Computed values

Compound & Space group & Case & Method & Remark & Result \\
\hline
tantalum carbide (TaC) & Fm$\bar{3}$m, #225 & iron-for-tantalum substitution (Fe$_{Ta}$) & r2SCAN & not checked against measurements & heat of solution of iron (references: bulk Fe and bulk Ta) 2.81 eV \\
the reaction Pt(CH3)2(cod)* → Pt(CH3)(cod)* + CH3* on Pt(111) & - & cod: 1,5-cyclooctadiene & harmonic transition-state theory on rev-vdW-DF2 & this method missed its lab check on barriers; it probably has a faster way to split & log10 of the forward rate constant in s⁻¹ at 200 °C 7.6; log10 of the forward rate constant in s⁻¹ at 300 °C 8.6; log10 of the forward rate constant in s⁻¹ at 400 °C 9.3; log10 of the reverse rate constant in s⁻¹ at 300 °C, per site at unit coverages 2.2; log10 of the reactive sticking coefficient at 300 °C 0.0 \\
HfZrO4 & Pc & vacancy of O next to a vacancy of Zr, on the O site with 1 Hf + 2 Zr neighbours at a mean 2.11 Å, net spin 1 μB at charge +1 and 0 μB at charge 0, in a metastable form at charge +1 & HISS & this method missed its lab check & (+/0) level relative to the valence band maximum 1.48 eV; (+/0) level's depth below the conduction band minimum 5.01 eV \\
non-crystalline In–Ga–Zn oxide with [In]:[Ga]:[Zn] = 3:1:1 & - & In atom (bonded to 6 O; 3.04 Å from the defect) at interstitial H (charge -1; as a hydroxyl; nearest metals In at 2.6 Å, Zn at 2.8 Å, In at 2.8 Å, In at 2.9 Å and In at 3.0 Å) & r2SCAN & such values missed their lab check, which had only other elements; a learned potential made the glass; it may ionize in a larger cell; metals trap two of the electrons, and in HSE06 such forms are almost never as stable as charge +1; includes a lasting rearrangement of the glass; the sign means little, as η is near 1 & ¹¹⁵In quadrupolar coupling constant C_Q -130 MHz; quadrupole asymmetry parameter η 0.92 \\
beta-gallium oxide & - & titanium-silicon pair (Ti$_{Ga}$–Si$_{Ga}$), charge +1, at a 4-fold site of Ga and a 6-fold site of Ga, Cs symmetry, local vibrational mode: the highest of 4 & RPBE at r²SCAN's lattice & its lab check passed, but had no case like this & ν$_{harm}$ 880 1/cm \\
interstitial O near the a-HfO$_{2}$/a-InGa$_{3}$Zn$_{2}$O$_{8}$ interface & - & 2.5 Å into the amorphous HfO2 from interface 1, bonded to 2 Hf + 1 O at charge +2, bonded to 3 Hf + 1 Zn at charge -2 & r2SCAN & one site in one model; one charge is only metastable; the glass itself may hold the carrier; the defect moves or rebonds away from this site; its depth differs with its charge; the same calculation in HSE06 missed its lab check & defect level (+2/+1) above E$_{V}$ of a-InGa$_{3}$Zn$_{2}$O$_{8}$ 0.35 eV; defect level (+2/0) above E$_{V}$ of a-InGa$_{3}$Zn$_{2}$O$_{8}$ 0.36 eV \\
isolated AlBr$_{3}$(py) complex splitting into AlBr$_{3}$ and pyridine & - & py: pyridine & CCSD(T)//ωB97X-D3(BJ) & not checked against measurements & bond dissociation energy D_0 1.75 eV \\
adsorbed SiH$_{3}$CH$_{3}$ on the mixed Ni/Si-terminated (111) surface of NiSi with an ethylcyclopentadienyl (EtCp) precoverage of 1.9 per nm² & - & 1.54 nm² cell & optB88-vdW//rev-vdW-DF2 & the same calculation in rev-vdW-DF2 missed its lab check on clean surfaces & E$_{ads}$ (negative if bound) -0.31 eV \\
single yttrium adatom on suspended monolayer SnS$_{2}$ (1T polytype) without defects & - & - & rev-vdW-DF2 on r²SCAN+rVV10 geometries & the same calculation in r2SCAN+rVV10 missed its lab check; may not be converged; a lower state that displaces an atom of the sheet isn't counted & binding energy at the most stable site, relative to the free atom (positive = bound) 6.02 eV \\
the reaction Sc(N(CH3)2)3* → Sc(N(CH3)2)2* + N(CH3)2* on Al/Sc-terminated Al3Sc(111) precovered with 10.3 H per nm² & - & 2.03 nm² cell & r²SCAN+rVV10//rev-vdW-DF2 & the same calculation in rev-vdW-DF2 missed its lab check on clean surfaces' barriers; the surface itself rearranges & activation energy from the adsorbed reactant 0.99 eV \\
non-crystalline In–Ga–Zn oxide with [In]:[Ga]:[Zn] = 2:3:1 & - & O atom (bonded to 1 In and 2 Ga; 3.97 Å from the defect) at an O vacancy holding one H (charge +1; as H on metal; the missing O was bonded to 1 In, 1 Ga and 2 Zn; nearest metals Zn at 1.9 Å, Zn at 2.0 Å, Ga at 2.1 Å, In at 2.4 Å and In at 3.3 Å) & r2SCAN & such values missed their lab check; a learned potential made the glass & oxygen-17 quadrupolar coupling C_Q 4.72 MHz; quadrupole asymmetry parameter η 0.43 \\
one Cr adatom on free-standing monolayer 1H-MoS$_{2}$ with two S vacancies, one per face at the closest possible separation, under 2% biaxial tensile strain & - & - & r²SCAN+rVV10 & this method missed its lab check & binding energy at the most stable site, relative to the free atom (positive = bound) 2.85 eV; energy change on moving one Cr atom from the bulk to its most stable site 0.89 eV; ΔE at the most stable site, relative to an adatom on the defect-free sheet -1.34 eV \\
gaseous AlH(OSiMe3) & - & name: hydrido(trimethylsiloxo)aluminium & binary-encounter-Bethe (BEB) theory on G0W0 levels//ωB97X-D3(BJ) & not checked against measurements & total EI cross section (50 eV) 17.6 Å²; total EI cross section (70 eV) 18.2 Å²; total EI cross section (100 eV) 17.4 Å²; total EI cross section (200 eV) 13.5 Å²; total EI cross section (500 eV) 7.75 Å²; total EI cross section (1000 eV) 4.65 Å² \\
amorphous In-Zn oxide (In:Zn = 2:1) & - & O atom (bonded to 4 In; 3.02 Å from the defect) at interstitial H (charge -1; as a hydroxyl; nearest metals Zn at 2.2 Å, In at 2.3 Å, In at 2.4 Å, In at 2.6 Å and Zn at 2.7 Å) & r2SCAN & not checked against measurements; a learned potential made the glass; it may ionize in a larger cell; metals trap two of the electrons, and in HSE06 such forms are almost never as stable as charge +1; includes a lasting rearrangement of the glass; without the cell's charged background, about 0.2 eV higher per unit of positive charge; with the core hole its sign may differ & ΔE$_{B}$(O 1s, initial state) with respect to the pristine-film O average 0.24 eV; initial-state contribution to the O 1s binding energy shift, referenced to the same atom with no defect present -0.07 eV \\
homogeneous gas reaction SiH$_{2}$I$_{2}$ + GeH$_{3}$ → SiH$_{2}$I + GeH$_{3}$I (abstraction route) & - & - & PW6B95-D3(BJ)//ωB97X-D3(BJ) & - & enthalpy of reaction at 298 K 14.8 kJ/mol \\
amorphous In-Ga oxide (In:Ga = 1:5) & - & O atom (bonded to 3 Ga; 3.06 Å from the defect) at an O vacancy holding one H (charge +1; as H on metal; the missing O was bonded to 3 Ga; nearest metals Ga at 1.9 Å, Ga at 2.1 Å, Ga at 2.4 Å, Ga at 3.4 Å and Ga at 3.6 Å) & LAK on r²SCAN geometries & such values missed their lab check; a learned potential made the glass; includes a lasting rearrangement of the glass & oxygen-17 quadrupolar coupling C_Q 6.08 MHz \\